{"formula": "Cu3Nb2O8", "sg": "P-1, no. 2", "case": "gold-on-copper substitution (site 1 of 2), 1 out of 6", "xc": "PBEsol+DMFT", "remark": "not the ground state", "largest long-lived d-shell local moment in the paramagnetic state [Bohr magnetons]": 0.929, "max. instantaneous d moment [Bohr magnetons]": 0.981}
{"formula": "Ti6Al2C", "case": "slab cut parallel to the (111) plane, ~14 Å thick, indexed on the ordered crystal's axes", "xc": "r²SCAN", "total magnetic moment per atom [μ_B/atom]": 0.46}